* InGaZnO4 in the amorphous phase, O atom (bonded to 1 In and 2 Ga; 3.03 Å from the defect) at an O vacancy holding one H (charge +1; as H on metal; the missing O was bonded to 3 In and 1 Ga; nearest metals In at 1.9 Å, In at 2.1 Å, Ga at 2.4 Å, In at 2.4 Å and Ga at 3.3 Å): r2SCAN meta-GGA (remark: such values missed their lab check; a learned potential made the glass; includes a lasting rearrangement of the glass; the sign means little, as η is near 1) quadrupole coupling C_Q of ¹⁷O 4.57 MHz, field-gradient asymmetry η 0.99
* the reaction CH3NHCH2* → CH3NHCH* + H* on Cu(111): RPBE//rev-vdW-DF2 (remark: not checked against measurements) reaction energy (each species adsorbed separately) 0.33 eV
* amorphous oxide with a metal composition of In:Ga:Zn = 2:1:1, In atom (bonded to 5 O; 3.89 Å from the defect) at an O vacancy (charge +2; the missing O was bonded to 1 In, 1 Ga and 2 Zn; nearest metals Zn at 1.9 Å, Ga at 2.0 Å, In at 2.0 Å, Zn at 2.7 Å and Zn at 3.7 Å): HSE06 on r2SCAN geometries (remark: such values missed their lab check, which had only other elements; a learned potential made the glass; includes a lasting rearrangement of the glass) quadrupole coupling C_Q of ¹¹⁵In -285 MHz
* an O vacancy near the interface of Al2O3 on Ga-terminated GaAs(001), 5.8 Å into the amorphous Al2O3 from interface 1, the upper cation-terminated (001) face of GaAs against Al2O3, total charge +1, reaction: H in the O vacancy → the vacancy + H on a nearby anion: r2SCAN + transition-state theory with a kT/h prefactor (remark: one path at one site in one model; an end point may not be fully relaxed; not checked against measurements) log10 of the zero-point-corrected forward rate per second (at 125 °C) -14.6, log10 of the zero-point-corrected forward rate per second (at 400 °C) -3.1
* Na substituting for In in free-standing monolayer InSe: r2SCAN+rVV10 (remark: the same atoms are lower as another defect; such values missed their lab check) transition level above valence band (0/-1) 1.26 eV, transition level below conduction band (0/-1) 0.81 eV, transition level relative to the vacuum level (0/-1) -5.00 eV, transition level above valence band (+2/0) -0.20 eV, transition level below conduction band (+2/0) 2.27 eV, transition level relative to the vacuum level (+2/0) -6.47 eV
* FeSi-type ruthenium monosilicide in P213, #198, substitutional F on the Si site (F_Si): DD-RSH-CAM (remark: an unsure finite-size correction; a charge may not be stable; this method missed its lab check on levels) zero phonon line (electron capture at charge 0) 0.29 eV, relaxation energy (electron capture at charge 0) 0.17 eV, mean phonon energy (electron capture at charge 0) 28 meV, lower bound on the Huang Rhys factor (electron capture at charge 0) 6.1, classical barrier to nonradiative capture (electron capture at charge 0) 0.02 eV
* dissociative electron attachment to gas-phase CF3CH2CH3 yielding CF3CH2CH2⁻ + H, parent molecule: 1,1,1-trifluoropropane: CCSD(T)//ωB97X-D3(BJ) (remark: not checked against measurements) thermochemical threshold energy at 0 K 3.78 eV
* elementary step Al(CH3)3I* → Al(CH3)2I* + CH3* on Al3Sc(111) with mixed Al/Sc termination: harmonic transition-state theory on r2SCAN+rVV10//rev-vdW-DF2 (remark: the same calculation in rev-vdW-DF2 missed its lab check on barriers; an adsorbate has partly split; no saddle, as the path falls straight to the products) log10 of the forward rate constant in s⁻¹ (200 °C) 7.1, log10 of the forward rate constant in s⁻¹ (300 °C) 7.9, log10 of the forward rate constant in s⁻¹ (400 °C) 8.5